Formula  Symmetry  System  Theory  Remark  Result  experimental value
Cd3HgS2Se2  R3m, no. 160  +1% biaxial strain parallel to (10-10)  PET-MAD-S 1.6 (machine-learned potential)  -  strain energy per atom 1.271 meV/atom; mean in-plane stress (negative in compression) 0.712 GPa  -
Y2O2ClBr  P4mm, no. 99  -  GGA-PBEsol  -  effective mass of electrons 0.76 m₀  -
CaMg3Se4  Cm, no. 8  -3.6% [010] uniaxial strain  GGA-PBEsol  -  static relative permittivity 7.3  -
KHI2  I4/mcm, no. 140  +1.5% biaxial strain parallel to (001)  vdW-DF3-opt1  -  mean in-plane stress (negative in compression) 0.486 GPa  -
ScGa2AlN4  P-4m2, no. 115  -  HSE  -  theoretical bandgap 3.50 eV  -
double perovskite Cs2NaLuBr6  -  -  PBEsol+D3  -  theoretical bandgap 4.18 eV  -
ordered Mg0.6Zn0.4O  I4/mmm, no. 139  [001]–[100] shear strain: +1.8%  GGA-PBEsol  without LO-TO splitting  top zone-centre optical mode 608 1/cm  -
CdMg3S3Se  Pmm2, no. 25  -  WC  -  G_VRH 16.28 GPa; E_Hill 44.59 GPa; isotropic Poisson ratio (VRH) 0.369; longitudinal acoustic velocity (polycrystalline average) 5.050 km/s; S-wave velocity of the polycrystalline material 2.299 km/s  -
BaSrGe4As4  P2/m  -  rVV10  -  E_form -0.44 eV/atom  -
SbBPAs  Pmm2, no. 25  -  MS-PBEl  -  theoretical bandgap 0.00 eV  -
Cu2Au2SnPbO4  C2, no. 5  -  SevenNet-l3i5 (machine-learned potential)  -  lowest zone-center optical phonon frequency (negative if imaginary) 36.83 1/cm  -
Ta3Ir5  Amm2  at 3 GPa  r2SCAN+SOC  -  average DOS within approximately ±0.2 eV of the Fermi level 0.498 states/eV per atom  -
Pd4In3GaSn4  P-43m  -  HSE  -  theoretical bandgap 0.00 eV  -
LiMgBO3  P-1, no. 2  -  optPBE-vdW  -  harmonic mean of the directional hole effective masses 2.441 m₀  -
BaCuBiSe3  P21/m  -  GGA-PBEsol  -  Debye temperature from elastic wave velocities 207.5 K  -
Al4P3As  P-4m2  -1% biaxial strain in the (001) plane  r²SCAN  without LO-TO splitting  top zone-centre optical mode 478 1/cm  -
Cu3Au-type Ni3In  -  -  HSEsol  doubtful  volume 12.5 Å3/atom  -
LaCo2B2  I4/mmm, no. 139  -  DFT-LDA  -  average DOS within approximately ±0.2 eV of the Fermi level 0.431 states/eV per atom  -
Cd3SeTe2  I-4m2, no. 119  -  DFT-LDA  -  volume 30.6 Å3/atom  -
YNbO4  P2/c, no. 13  pressure: 2.5 GPa  r²SCAN  -  unit-cell edge length a 5.087 angstrom; lattice parameter b 5.390 angstrom; lattice parameter c 5.291 angstrom; D_calc 5.654 g/cm³; avg. NN distance rNN 1.963 angstrom; shortest O–neighbor distance in the first coordination shell 1.855 angstrom  YNbO4 (β-fergusonite, C2/c) at ambient pressure: density 5.57 g/cm³ (calculated from cell)
PbCd3SeTe3  Pmm2, no. 25  -  DFT-LDA  -  volume 34.4 Å3/atom  -
ordered Rb0.5K1.5S  P-4m2, no. 115  -  GGA-PBEsol  -  static relative permittivity 6.2  -
LiAlC  F-43m  -  HSE06+BSE  -  RI at 589 nm (incl. excitons) 2.849  -
ReRh2  Immm, no. 71  -  r²SCAN  -  average DOS within approximately ±0.2 eV of the Fermi level 0.827 states/eV per atom; mean magnitude of the group velocity on the Fermi surface 4.814 10⁵ m/s  -